hexagonal Si3N4 (space group P6_3/m, #176) (isostructural with β-Si3N4, [10-10] tensile strain under uniaxial stress conditions) was studied in r2SCAN, where its d(Si–N) of the most stretched bond at tensile strain ε = 12.5% equals 1.864 angstrom, its d(Si–N) of the most stretched bond at tensile strain ε = 15% equals 1.904 angstrom, its d(Si–N) of the most stretched bond at tensile strain ε = 17.5% equals 1.952 angstrom, its d(Si–N) of the most stretched bond at tensile strain ε = 20% equals 2.018 angstrom, its d(Si–N) of the most stretched bond at tensile strain ε = 21.2% equals 2.086 angstrom and its d(Si–N) of the most stretched bond at tensile strain ε = 21.6% equals 2.104 angstrom.